formula, case, functional, length of the breaking C-C bond at the TS [angstrom], "rigid-slab imaginary frequency at the first-order saddle point, given as a positive number [cm^-1]", transition-state net Bader charge of the adsorbate [e], zero-point energy contribution to the forward activation barrier [eV]
"loss of a C atom from CC(CF3)O* to the Rh(211) surface, leaving CF3CO* + C*", -, rev-vdW-DF2, 2.11, 346, -0.82, -0.06
C6* chain scission to 2 CCC* on Ru(0001), chain-C6: a chain of bare carbon atoms, rev-vdW-DF2, 1.90, 508, -1.86, -0.06